Cu_1 on Mo(211) by r2SCAN+rVV10 (remark: the slab's magnetism may be an artefact) → d_min(adatom–Mo) at the saddle point of the lowest-energy hopping path 2.49 Å, vertical distance above the clean surface's outermost atom at the saddle of the minimum-barrier hop 1.28 Å, Bader charge in the transition state (TS) of the easiest hop -0.28 e, magnitude of the adatom's Hirshfeld spin moment at the transition state of the lowest-barrier hop 0.01 Bohr magnetons